First-principles data

Task: estimate the ωB97M-V//ωB97X-D3(BJ) result for gaseous Hf(OMe)3 (name: trimethoxohafnium).
Answer: Hf(6s) character of the attached electron's orbital at the anion's equilibrium geometry 48 %, Hf(5d) character of the attached electron's orbital at the anion's equilibrium geometry 39 %, fraction of the excess-electron orbital not spanned by the occupied free-atom shells at the anion equilibrium geometry 8 % and rms radius of the added electron's orbital at the anion equilibrium geometry 2.5 Å

Task: estimate the HSE06 at r2SCAN's lattice result for Hf on Si's site next to Si on N's site in β-Si3N4 (P63/m) (charge +4, Cs symmetry, local vibrational mode: the highest of 4 found about its light atoms, mainly a stretch of N-Si) (remark: further local modes may be missing; may lie within the host's longitudinal optical band).
Answer: harmonic vibrational frequency 1153 1/cm

Task: estimate the PBEsol result for polar orthorhombic (Pca21) ZrO2 with Y on 18.8% of the cation sites and compensating vacancies on 4.69% of the O sites (σ = 0, single SQS configuration, Zr26Y6O61) (remark: the polar phase is strongly distorted; a more distorted form of the stress-free polar phase is lower).
Answer: a-axis lattice constant 5.225 Å, lattice constant b 5.115 Å and lattice constant c 5.150 Å

Q: What does HSE06 give for vanadium at the C position in 3C-silicon carbide (Δμi = 0 for all elements, relative to the elemental phases) (remark: a hybrid suits this metal reservoir poorly; not checked against measurements)?
A: The formation energy with the Fermi level at midgap is 5.58 eV, the preferred defect charge q with the electron chemical potential at mid-gap is 2 e, the formation energy at the VBM for charge state +3 is 2.69 eV, the formation energy at the VBM for charge state +2 is 3.35 eV, the formation energy at the VBM for charge state +1 is 4.60 eV and the formation energy at the VBM for charge state 0 is 6.40 eV.

Q: What does PBEsol ΔSCF on r2SCAN+rVV10 geometries give for a surface Co atom (bonded to 9 Co, and to 2 C of the adsorbate; 0.2 Å above the adsorbate-free surface's top heavy atom) beside intact adsorbed acetylacetone (enol) on clean (0001) surface of cobalt (areal coverage of 1.19 per square nanometer) (remark: its lab check passed, but had no case like this; about the mean of a spin-split line)?
A: The EB(Co 2p3/2) − EB(substrate Co 2p3/2) is -0.08 eV.

Task: estimate the transition-state theory on optB88-vdW//r2SCAN+rVV10 result for the reaction RuO4 → RuO3* + O* at a full inhibitor layer of (dimethylamino)trimethylsilane (bound by SiMe3(NMe2) → SiC5H14N* + ½ H2; 1.9 per nm²) on bare ruthenium(0001) (in-plane cell area 1.57 nm², pressure of the gas 10 Pa) (remark: not checked against measurements; from a constrained structure, not a true saddle; its electronic state is in doubt; the inhibitors move aside, over an unknown barrier; with estimated vibrations).
Answer: log10(k_rev/s⁻¹) at 250 °C 10.7

Q: What does PBEsol on r2SCAN+rVV10 geometries give for perovskite SrTiO3:La,Sc (1 La_Sr + 1 Sc_Ti per 8 f.u.) (one quasi-random cell, stress-free, space group R3, pseudocubic axes a ≤ b ≤ c) (remark: this method missed its lab check)?
A: The electronic contribution to the permittivity along a is 5.90, the high-frequency relative permittivity ε∞ in the b direction is 5.90 and the clamped-ion dielectric constant in the c direction is 5.90.

Task: estimate the binary-encounter-Bethe (BEB) theory on Hartree-Fock orbitals with an ωB97M-V threshold result for gaseous SiF (name: fluorosilylidyne radical).
Answer: total electron ionization (EI) cross-section maximum 4.51 Å²

Task: estimate the RPBE//r2SCAN+rVV10 result for the reaction OH(surface) + 1/2 Cl2(g) → Cl(surface) + 1/2 O2(g) + 1/2 H2(g) on amorphous HfO2 with 6.7 OH per nm², after replacing 3.3 OH per nm² by Cl (1.20 nm² cell) (remark: not checked against measurements; a rebuilt layer, which a real surface needn't reach; one patch of a glass that a learned potential made).
Answer: mean energy change of the reaction on going from zero to this coverage 1.10 eV

Q: What does HSE06 give for extra H atom at an interstitial site near the amorphous Al2O3/amorphous InGaZnO4 interface (distance to interface 1 = 4.5 Å, in a-InGaZnO4, CN(O) = 1 at q = +1, CN(Ga) = 1 at q = -1, EF - E_VBM(a-InGaZnO4) = 0, μ referenced to H2 molecules) (remark: one site in one model; the H stays a proton, with its electrons on the stack's own atoms; not checked against measurements)?
A: The formation energy of the 0 charge state is 0.97 eV.

Q: What does detailed balance with unit sticking on rev-vdW-DF2 give for iPr-dad adsorbed on Ni-terminated δ-Ni2Si(100) (axes b < a < c) (iPr-dad: 1,4-diisopropyl-1,4-diazabutadiene) (remark: this method missed its lab check on binding energies)?
A: The log10 k_des (s⁻¹) at 200 °C is -7.9, the log10 k_des (s⁻¹) at 300 °C is -3.1 and the log10 k_des (s⁻¹) at 400 °C is 0.3.

Task: estimate the PBEsol result for Pca2₁ Hf0.5Zr0.5O2 with Sc on 3.12% and P on 3.12% of the cation sites (zero stress, single Hf15Zr15ScPO64 SQS, single domain, axis 1 ∥ long axis, axis 3 ∥ P (fluorite reference)) (remark: not checked against measurements).
Answer: stiffness coefficient C44 80 GPa, stiffness coefficient C55 76 GPa and stiffness coefficient C66 111 GPa

Task: estimate the r2SCAN molecular dynamics result for the recoil ejection of SiH2 from the surface of hydrogen-terminated Si0.5Ge0.5 (100)-(2×1) with singly capped dimer atoms, modified by adding 1.6 × 10¹⁴ cm⁻² of HCl (kick along the outward normal to the group SiH2 as a whole, which has 1 Si-Si and 1 Si-Ge bonds to the surface and whose Si lies 1.87 Å below the highest atom, 1.22 nm² cell at 0 K, one trajectory after a recoil of 5.673 eV).
Answer: out-of-plane translational kinetic energy of the SiH2 group at time 182.15 fs 0.14 eV

Task: estimate the r2SCAN+rVV10 result for the reaction GeH2* → Ge* + H2(g) (elimination from an adsorbed fragment; the group's H leaves with one of its own H atoms) bridging neighbouring atoms of two dimers in one row (Si and Si) on Si(001) 2×1 surface without co-adsorbates (surface cell area 2.36 nm²).
Answer: TS distance between the two H atoms that become bonded 1.22 Å, TS bond length of the shorter of the two Ge–H bonds that are cleaved 1.60 Å, TS bond length of the longer of the two Ge–H bonds that are cleaved 1.73 Å and lower-bound estimate of the transition structure's imaginary frequency 1216 1/cm

Q: What does LAK + Boltzmann transport with a constant mean free path give for SrIn2 (P6_3/mmc) (geometry optimized at the r²SCAN level) (remark: not checked against measurements)?
A: The transverse Lorentz-force magnetoresistance Δρ/ρ (mean over three axes, B × MFP = 100 T nm) is 3.1 %, the transverse Lorentz-force magnetoresistance Δρ/ρ (mean over three axes, B × MFP = 1000 T nm) is 150 %, the orbital Δρ∥/ρ0 averaged over three axes at Bℓ = 100 T·nm is 0.45 % and the orbital Δρ∥/ρ0 averaged over three axes at Bℓ = 1000 T·nm is 6.6 %.

Q: What does ωB97M-V/SMD//B3LYP-D4 with no outer waters give for the aqueous conversion of [Ni(C4H3O6)(H2O)3]⁻ (octahedral, triplet, ligand bound by 1 alcohol O and 2 carboxyl O, protonated at alcohol O) to [Ni(C4H4O6)(OH)(H2O)2]⁻ (octahedral, triplet, ligand bound by 1 alcohol OH and 2 carboxyl O, protonated at alcohol O and coordinated alcohol O) (balanced by liquid water; ligand, in any protonation state: L-tartrate) (remark: not checked against measurements)?
A: The standard-state Gibbs free energy change (25 °C) is 7.6 kJ mol⁻¹.

Q: What does HSE06 give for polar orthorhombic (Pca21) ZrO2 with Sn on 6.25% of the cation sites (stress-free, one quasi-random Zr30Sn2O64 cell, single domain, axis 1 the long one and 3 along the polarization as counted from fluorite) (remark: not checked against measurements)?
A: The piezoelectric tensor element e33 is -1.89 C m⁻², the piezoelectric tensor element e31 is -2.93 C m⁻², the piezoelectric tensor element e32 is -2.13 C m⁻², the piezoelectric tensor element e15 is -0.45 C m⁻² and the piezoelectric tensor element e24 is 0.55 C m⁻².

Q: What does transition-state theory with Eckart tunneling on r2SCAN-D4//ωB97X-D3(BJ) give for the gas-phase abstraction Ir(MeCp)(chd) + CH3 → Ir(cyclo[CH2CHCHCHCHCH])(MeCp) + CH4 (chd: 1,3-cyclohexadiene) (remark: not checked against measurements)?
A: The log10(k∞/cm³ molecule⁻¹ s⁻¹) at 100 °C is -15.9, the log10(k∞/cm³ molecule⁻¹ s⁻¹) at 200 °C is -15.4, the log10(k∞/cm³ molecule⁻¹ s⁻¹) at 300 °C is -15.1 and the log10(k∞/cm³ molecule⁻¹ s⁻¹) at 400 °C is -14.8.

Q: What does r²SCAN give for a Ga atom (bonded to 4 O; 3.68 Å from the defect) at an O vacancy holding two H (charge 0; as two H on metals; the missing O was bonded to 3 In and 1 Ga; nearest metals Ga at 1.7 Å, In at 2.1 Å, In at 2.3 Å, In at 2.6 Å and Zn at 3.4 Å) in glassy InGaZnO4 (remark: not checked against measurements; a learned potential made the glass; with the core hole its sign may differ)?
A: The initial-state Ga 1s binding energy relative to the average for gallium in the defect-free film is -0.22 eV and the ΔEB(Ga 1s, initial state) with respect to the same site in the defect-free cell is -0.13 eV.

Task: estimate the RPBE ΔSCF on r2SCAN+rVV10 geometries result for an O atom (bonded to C, and to Ir of the surface) of intact adsorbed acetic acid on Ir(111)-(2×2) with 0.25 ML of O in fcc sites (areal coverage of 0.98 per square nanometer) (remark: at best metastable, as a reacted form is lower).
Answer: O 1s BE (vs. EF, one-point calibration to experiment) 531.95 eV

Q: What does PBEsol ΔSCF on HSE06 geometries give for an O atom (bonded to 1 O at 1.48 Å and 3 Hf at 2.18 to 2.66 Å; 5.3 Å from the defect's centre; 4.0 Å into the amorphous HfO2 from the interface) at an O vacancy with added 2 F (charge +2; 0.9 Å into the amorphous HfO2 from the interface) in a stack of a-HfO2/a-InGaZnO4 stack (remark: atoms' shifts narrowly missed their lab check; one small model of the interface; includes a wider rearrangement of the stack; atoms move off their sites; a final state kept from drawing electrons into an empty level; the band offset between the layers probably has the wrong sign)?
A: The EB − ⟨EB⟩ for O 1s (average taken inside the amorphous InGaZnO4 without the defect) is 1.82 eV, the oxygen 1s chemical shift excluding final-state screening, referred to the average photoemission line inside the amorphous InGaZnO4 film without the defect is 1.61 eV and the final-state term in ΔEB(O 1s), taking the interior mean of the defect-free amorphous InGaZnO4 as zero is 0.21 eV.

Task: estimate the CCSD(T)//PBE0-D3(BJ) result for the gas-phase reaction AlMe2(NiPr2) → AlHMe2 + iPrN=CMe2 (remark: not checked against measurements).
Answer: molar enthalpy of reaction, Δ_rH_m, at 298 K 157.5 kJ mol⁻¹

Q: What does HSE06 give for polar orthorhombic (Pca21) Hf0.5Zr0.5O2 with Fe on 18.8% of the cation sites and compensating vacancies on 4.69% of the O sites (stress-free, one quasi-random Hf13Zr13Fe6O61 cell, single domain, axis 1 the long one and 3 along the polarization as counted from fluorite) (remark: not checked against measurements; an electronic state is unsure)?
A: The piezoelectric modulus d33 is -2.2 pm/V, the piezoelectric modulus d31 is -3.3 pm/V, the piezoelectric modulus d32 is -1.4 pm/V, the piezoelectric modulus d15 is -3.0 pm/V, the piezoelectric modulus d24 is 9.5 pm/V and the effective piezoelectric coefficient d33,f of a clamped film along c is -3.45 pm/V.

Q: What does LAK on r2SCAN geometries give for a Ga atom (bonded to 5 O; to 4 O without the defect; 2.54 Å from the defect) at interstitial H (charge -1; as a hydroxyl; nearest metals Ga at 2.5 Å, In at 2.7 Å, Ga at 2.8 Å, In at 3.1 Å and Ga at 3.3 Å) in amorphous In-Ga oxide (In:Ga = 1:1) (remark: such values missed their lab check; a learned potential made the glass; it may ionize in a larger cell; metals trap two of the electrons, and in HSE06 such forms are almost never as stable as charge +1; includes a lasting rearrangement of the glass)?
A: The ⁷¹Ga NMR quadrupolar coupling parameter C_Q is -16.6 MHz.

Task: estimate the transition-state theory on r2SCAN+rVV10 result for the reaction Mo(CO)6 → Mo(CO)5* + CO at a full inhibitor layer of butylphosphonic acid (bound by BuPO3H2 + OH* → PC4H10O3* + H2O; 3.4 per nm²), less one molecule per cell, on amorphous SiO2 with 4.1 OH per nm² (1.45 nm² cell, gas at 10 Pa) (remark: not checked against measurements; from a constrained structure, not a true saddle; one patch of a glass that a learned potential made; the slab has a lower form; with estimated vibrations).
Answer: log10 of the net turnover frequency in s⁻¹ at 150 °C, neglecting competing reactions -18.2, log10 of the net turnover frequency in s⁻¹ at 250 °C, neglecting competing reactions -14.8 and log10 of the net turnover frequency in s⁻¹ at 350 °C, neglecting competing reactions -12.5

Q: What does LC-ωPBE-D3(BJ)/SMD//B3LYP-D4 give for Si-C bond breaking by HF2⁻ in the water-solvated Si(OH)2F-CH3 cluster model of a low-permittivity organosilicate (explicit solvation by 3 further H2O, 1 mol dm⁻³ etchant, associative mechanism as an alternative to the lowest route found) (remark: this method missed its lab check)?
A: The maximum Gibbs energy rise from the reactants or any minimum to a later transition state at 25 °C is 150.4 kJ mol⁻¹.

Q: What does ωB97M-V//ωB97X-D3(BJ) give for the gas-phase dissociation SiH2BrI⁻ → SiHBrI + H⁻ (remark: not checked against measurements)?
A: The 0 K dissociation energy is 3.91 eV.

Q: What does r2SCAN+rVV10 with HSE06 band edges give for H_{i} in In4AsP3 (P-43m) (ordered phase of the alloy) (remark: a charge may not be stable; a lower state may be missing)?
A: The most positive stable charge is 1 e and the lowest value of q among the stable charge states is -1 e.

Q: What does scalar-relativistic PBE0 give for an isolated pair of neutral Pd and Tl atoms (lowest electronic state found, classical scattering by the repulsive part of the potential, by centre-of-mass energy) (remark: not checked against measurements)?
A: The momentum-transfer cross section at 100 eV is 5.72 Å², the momentum-transfer cross section at 300 eV is 3.74 Å², the momentum-transfer cross section at 1000 eV is 2.15 Å² and the momentum-transfer cross section at 3000 eV is 1.21 Å².

Q: What does r2SCAN+rVV10 give for the etch step CH3Cl(g) → CH3 (on 1 O) + Cl (on 1 Ti) (CH3Cl breaking its C-Cl bond) on unmodified anatase TiO2(101) (surface unit cell of 1.16 nm²)?
A: The r(Cl-C) at the TS, bond broken is 2.35 Å and the lower-bound estimate of the imaginary harmonic frequency at the transition state is 565 1/cm.

Task: estimate the RPBE//rev-vdW-DF2 result for the reaction (CH3)3CN* → CH3C(CH2)(CH3)N* + H* on Si-terminated tetragonal WSi2(112).
Answer: Ea from the adsorbed reactant 1.69 eV

Q: What does r²SCAN give for Ca_{Zr} in orthorhombic lead zirconate (remark: this charge state isn't settled)?
A: The calcium Bader net charge at a total defect charge of 0 is 1.58 e and the calcium Bader net charge at a total defect charge of -2 is 1.56 e.